Calculated properties

Hf1 O6 Pb2 Zr1 [P1, triclinic] was studied in SevenNet-0 (machine-learned potential), where its Debye temperature (elastic) equals 333.5 K.
Within SevenNet-l3i5 (machine-learned potential), Sr2YScAg2Se6 [Cm] is found to have a cell volume per atom of 26 Å³/atom.
Within DFT-HSE06, MgMn2Se2Te [Imm2] (remark: not the ground state) is found to have a largest local spin magnetic moment μ_spin of 4.606 Bohr magnetons.
Al6 Cu1 La1 [P4/mmm, tetragonal] was studied in DFT (LDA), where its cell volume per atom equals 19 Å³/atom.
Within DFT-HSE06, CoCu7 [Fmmm] is found to have a cell volume per atom of 12 Å³/atom.
Within DFT-r2SCAN, Mg2 Pb3 S5 [R3̄m, rhombohedral] (with the lattice vectors of Pb₃Cd₂S₅) is found to have a calculated band gap of 1.1 eV.
Within DFT-PBEsol, Ga5 In1 N6 [P3m1, trigonal] (remark: doubtful: two programs disagree under PBEsol) is found to have a formation enthalpy of -0.4 eV/atom.
Within HISS, Au1 Ba2 [I4/mmm, tetragonal] (remark: without LO-TO splitting) is found to have a highest Γ-point phonon frequency of 98 cm⁻¹.